Calculated properties

distorted, bare (100) slab of cubic TaN, surface Ta atom (bonded to 5 N, and to Cl of the adsorbate; 0.5 Å below the adsorbate-free surface's top heavy atom) beside reacted HCl (split into Cl (on Ta) and H (on Ta)), 0.65 nm⁻² coverage; RPBE ΔSCF on r2SCAN+rVV10 geometries (remark: its lab check passed, but had no case like this; the thin slab distorts; the surface is metastable, as it has a lower form; the slab is probably too thin, so it may be 0.4 eV off; other products may be lower); Ta 4f7/2 relative binding energy (substrate line set to zero) 0.04 eV